Calculated properties

crystal & symmetry & functional & bulk modulus K [GPa] \\
\hline
Zr5Si3N & No. 193 & r2SCAN meta-GGA & 158 \\
SrSc2RuGe & P4/nmm & r2SCAN meta-GGA & 69 \\
Nb3YSe6 & No. 182 & r2SCAN meta-GGA & 75 \\
CuSbSe & Pnma & r2SCAN meta-GGA & 58 \\
Pt5Ni4 & No. 12 & r2SCAN meta-GGA & 229 \\
SnGeO3 & R-3 & r2SCAN meta-GGA & 36 \\
Sr6CdZrB6O18 & No. 148 & r2SCAN meta-GGA & 77 \\
MnIr2 & Cm & r2SCAN meta-GGA & 252 \\
HgBrCl & No. 62 & r2SCAN+rVV10 & 16 \\
Ni18SiSb17 & P-62m & r2SCAN meta-GGA & 127 \\
Ga4IrCsGe2 & No. 123 & r2SCAN+rVV10 & 39 \\
CsAsSe2 & No. 14 & r2SCAN meta-GGA & 12 \\
Nb2Sn2O7 & No. 2 & r2SCAN+rVV10 & 77 \\
GaNi5As & No. 123 & r2SCAN meta-GGA & 190 \\
SnScS2Br & No. 62 & r2SCAN+rVV10 & 34 \\
Ca2NiTeO6 & P21/c & r2SCAN meta-GGA & 151 \\
KHf2Ta6C4Se8 & P-3m1 & r2SCAN meta-GGA & 46 \\
ZrThScBaN4 & No. 10 & r2SCAN meta-GGA & 158 \\
Mn6Fe4Ge5Si & Cm & r2SCAN meta-GGA & 99 \\
WReC & P63mc & r2SCAN meta-GGA & 381 \\
LiAlGeTe4 & I-4 & r2SCAN+rVV10 & 26 \\
Ra2P2S6 & P31m & r2SCAN+rVV10 & 26 \\
Cs2TlYI6 & P21/c & r2SCAN+rVV10 & 13 \\
Y6Nb3C8 & P-31m & r2SCAN meta-GGA & 160 \\